Q: What does r2SCAN+rVV10 give for a surface Ta atom (bonded to 10 Ta, and to F and S of the adsorbate; level with the adsorbate-free surface's top heavy atom; one of 2 alike) beside reacted SF6 (split into FS (on Ta) and 5 × F (on Ta)) on bare Ta(110) slab (adsorbate coverage of 0.81 per nm²) (remark: other products may be lower)?
A: The d_min(Ta–Ta) is 2.75 Å, the maximum Ta–Ta bond length is 3.67 Å, the distance from surface Ta to the bonded F atom of the adsorbate is 2.21 Å and the distance from surface Ta to the bonded S atom of the adsorbate is 2.36 Å.